Simulation summary

Compound; Symmetry; Case; Method; Result
La6In2CO; No. 123; Ba_La (next to 2 C), with 3.33% barium; RPBE; DOS within ~0.4 eV of EF 0.655 states/eV per atom
rutile RuO2; -; Sn_Ru, 1 out of 8; DFT-PBEsol; DOS within ~0.4 eV of EF 0.630 states/eV per atom
Hf3Si2; No. 127; -; DFT-r2SCAN; DOS within ~0.4 eV of EF 0.617 states/eV per atom
TiSn2Se6; No. 148; -; optB88-vdW; DOS within ~0.4 eV of EF 0.462 states/eV per atom
1T-TiSe2; -; neutral O_i, calculated in a cell of 27 atoms; DFT (LDA); DOS within ~0.4 eV of EF 0.281 states/eV per atom
Fe6CoNiB8; No. 5; -; DFT (LDA); "DOS within ~0.4 eV of EF 0.583 states/eV per atom; spin polarization P close to the Fermi level -50.75 %; largest on-site spin moment 1.473 μB"
ordered Sn0.1Ge0.7Si0.2; No. 8; neutral Ge_Si (next to 3 Ge and 1 Sn), calculated in a cell of 40 atoms; DFT-r2SCAN; DOS within ~0.4 eV of EF 0.039 states/eV per atom
ZrMoTe4; No. 11; neutral V_Te (site 1 of 4), calculated in a cell of 24 atoms; r2SCAN+rVV10; DOS within ~0.4 eV of EF 0.445 states/eV per atom